First-principles data

NaSr2InI2Br4 [No. 1], at p = 0.5 GPa by GGA-PBEsol → volume per atom 37.0 A^3/atom
intermetallic LaAuGa2 [No. 166] by HSE12s → DOS near E_F (about ±0.2 eV) 0.392 states/eV per atom, avg. Fermi velocity v_F 6.786 10⁵ m/s
intermetallic Hf4RhZn [No. 123] by GGA-PBEsol → in-plane ρ_0 × λ (⊥ c) 11.56 10⁻¹⁶ Ω m², ρλ along the c-axis 23.08 10⁻¹⁶ Ω m², Poisson's ratio (Hill) 0.306, longitudinal wave velocity of the polycrystalline aggregate 4.064 km s⁻¹, transverse acoustic velocity v_T in polycrystalline form 2.149 km s⁻¹, θ_D^el 269.9 K
Cs2Ag2HfSe3S [No. 1] by r²SCAN → softest optical mode frequency at q = 0 (negative if unstable) 28.08 cm⁻¹, direction-averaged optical dielectric constant 4.521, directionally averaged long-wavelength refractive index 2.126
ordered HgSe0.2Te0.8 [No. 82] by r²SCAN → softest optical mode frequency at q = 0 (negative if unstable) 19.94 cm⁻¹, κ_l,avg (300 K) 0.718 W/(m·K), κ_L (⊥ c, 300 K) 0.717 W/(m·K), average lattice thermal conductivity of the isotopically pure crystal at 300 K 0.718 W/(m·K); vs experimental value: HgSe0.2Te0.8 (alloy, zincblende, F-43m): thermal conductivity 0.66 W/(m K) (polycrystal, 293 K, lattice part)
monoclinic Ga2S3 [Cc] by PET-OMAD-S (machine-learned potential) → G_Hill 25.22 GPa, aggregate Young's modulus Y (VRH) 60.10 GPa, Poisson's ratio (Hill) 0.192, longitudinal wave velocity of the polycrystalline aggregate 4.245 km s⁻¹, transverse acoustic velocity v_T in polycrystalline form 2.622 km s⁻¹, θ_D^el 310.4 K
Al3PBi2 [No. 156] by GGA-PBEsol → G_Hill 25.67 GPa, aggregate Young's modulus Y (VRH) 66.16 GPa, C11 89.56 GPa, C12 36.03 GPa, C13 27.68 GPa, C33 108.2 GPa
GaAl3Sb4 [Pm] by LDA → volume per atom 28.2 A^3/atom
In2Al2N3Sb [No. 8] by r²SCAN (remark: without LO-TO splitting) → highest-frequency Γ mode without LO–TO splitting 698 cm⁻¹
Nb4Pd [Fmmm] by GGA-PBEsol → volume per atom 16.8 A^3/atom
intermetallic PtPd2 [No. 63] by AM05 → DOS near E_F (about ±0.2 eV) 1.981 states/eV per atom
Cd2Hg2SSeTe2 [No. 38] by LDA → computed bandgap energy 0.00 eV